First-principles data

| crystal | symmetry | system | theory | result |
|---|---|---|---|---|
| SiO2: α-quartz with 1 B, 1 Na and 1 H added, and 1 O removed, in charge state +2, structure 5c766a | - | - | Our DFT code (PBEsol) | energy from the start -3.71 eV |
| PtEr (110) surface | Cmcm | - | r²SCAN | surface energy 1.46 J/m² |
| niobium-doped MoTe2 with a dopant concentration of 10^18.5 cm⁻³, annealed at 475 °C after growth at 800 °C, an anion share of 1 and a hydrogen partial pressure of 10^−1.5 bar | - | - | VASP (PBEsol) | log10 of the holes per cm³ 18.37; acceptor level 0.0592 eV; log10 of the solubility per cm³ 20.73; supersaturation -0.684 eV |
| NiSi2 | Fm-3m | (111) surface, no spin | GGA-PBE | surface energy 1.02 J/m² |